Computed values

Within PBEsol, a neutral Ca-site vacancy (VCa) in NaCaCrH6 (F-43m) (36-atom cell, from the pure elements) is found to have a ΔEf of 5.53 eV.
A neutral S-on-Mg antisite in BaMg2S3 (Immm) (30-atom cell, from the pure elements) was studied in r2SCAN+D3(BJ)-ATM, where its ΔEf equals 4.73 eV.
A neutral Ag-on-Au antisite (AgAu) (site 2 of 3) in Ba2Au4AgSi3 (P-4m2) (30-atom cell, from the pure elements) was studied in HSE06 (remark: doubtful: it includes the strain energy of another functional's geometry), where its ΔEf equals 0.47 eV.
A neutral Te-on-S antisite (TeS) (site 1 of 2) in Hf3S5Te (P31m) (27-atom cell, from the pure elements) was studied in HSE06+D3(BJ) (remark: doubtful: it includes the strain energy of another functional's geometry), where its ΔEf equals 1.33 eV.
Within SCAN, the neutral N interstitial (N_i) in WRu3Si2 (P4/mmm) (24-atom cell, from the pure elements) (remark: doubtful: it includes the strain energy of another functional's geometry) is found to have a ΔEf of -0.44 eV.
A neutral I interstitial in SrCuO6I (P312) (27-atom cell, from the pure elements) was studied in r2SCAN (remark: doubtful: two programs disagree under PBEsol), where its ΔEf equals 2.77 eV.
Within MACE-MPA-0 (machine-learned potential), a neutral Au-site vacancy (VAu) in AuIn (P21/m) (24-atom cell, Au-rich) is found to have a ΔEf of 0.60 eV.
Within rev-vdW-DF2, a neutral B-on-As antisite (BAs) in Ga2AlBAs4 (P-42m) (64-atom cell, from the pure elements) (remark: doubtful: it includes the strain energy of another functional's geometry) is found to have a ΔEf of 2.00 eV.
A neutral N-on-C antisite in Ti2TaC2N (P-3m1) (24-atom cell, from the pure elements) was studied in r2SCAN, where its ΔEf equals -1.28 eV.
A neutral Ga-site vacancy (VGa) (site 3 of 4) in Ga4BAs5 (R3m) (70-atom cell, from the pure elements) was studied in PET-OMat-S (machine-learned potential), where its ΔEf equals 2.21 eV.
Within LDA, the neutral H interstitial (H_i) in Ti4NbMo3C4 (R3m) (24-atom cell, from the pure elements) (remark: doubtful: it includes the strain energy of another functional's geometry) is found to have a ΔEf of -1.13 eV.
Within SevenNet-l3i5 (machine-learned potential), the neutral H interstitial (H_i) in HgFeC4N4S4 (I-4) (28-atom cell, from the pure elements) is found to have a ΔEf of 0.63 eV.
A neutral S-site vacancy (VS) (site 1 of 4) in Cd3Hg3S4Te2 (P3m1) (48-atom cell, from the pure elements) was studied in MACE-MPA-0 (machine-learned potential), where its ΔEf equals 2.71 eV.
A neutral Ni-site vacancy (VNi) in Fe7Ni (I4/mmm) (32-atom cell, Fe-rich) was studied in MACE-MPA-0 (machine-learned potential), where its ΔEf equals 2.21 eV.
Within WC, a neutral Mo-site vacancy (VMo) (site 3 of 4) in Zr4Mo4CN7 (Pm) (32-atom cell, from the pure elements) (remark: doubtful: it includes the strain energy of another functional's geometry) is found to have a ΔEf of 1.92 eV.
Within r2SCAN, a neutral Mg-on-Y antisite in Mg2YSnN (P4/mmm) (30-atom cell, from the pure elements) is found to have a ΔEf of 2.10 eV.
The neutral Cu interstitial (Cu_i) in Ba3NiSb2O9 (P-3m1) (30-atom cell, from the pure elements) was studied in r2SCAN+rVV10 (remark: doubtful: it includes the strain energy of another functional's geometry), where its ΔEf equals 3.36 eV.
Within HSE06, a neutral Ba-site vacancy (VBa) (site 1 of 2) in Ba3Sc2ZrO9 (P-3m1) (30-atom cell, from the pure elements) (remark: doubtful: it includes the strain energy of another functional's geometry) is found to have a ΔEf of 10.84 eV.
Within r2SCAN, a neutral As-on-Bi antisite (AsBi) in Rh2AsBi (P21/c) (32-atom cell, from the pure elements) is found to have a ΔEf of -0.13 eV.
Within r2SCAN+D3(BJ), a neutral Hg-site vacancy (VHg) (4-fold site) in Hg2TeBr3 (P21/c) (24-atom cell, from the pure elements) is found to have a ΔEf of 1.78 eV.
A neutral Sb-site vacancy (VSb) (site 2 of 4) in InGa3Sb4 (Pm) (32-atom cell, from the pure elements) was studied in HSE06 (remark: doubtful: it includes the strain energy of another functional's geometry), where its ΔEf equals 3.20 eV.
A neutral Pt-on-Ni antisite in CoPtNi2Al4 (I4/mmm) (32-atom cell, from the pure elements) was studied in PBEsol, where its ΔEf equals -0.61 eV.
Within GAM, a neutral O vacancy (site 1 of 2) in Sr5AgO6 (C2/m) (36-atom cell, from the pure elements) (remark: doubtful: it includes the strain energy of another functional's geometry) is found to have a ΔEf of 1.74 eV.
A neutral Ir-site vacancy (VIr) in ZrTiIr2Co2Zn2 (P-4m2) (32-atom cell, from the pure elements) was studied in PBEsol, where its ΔEf equals 1.84 eV.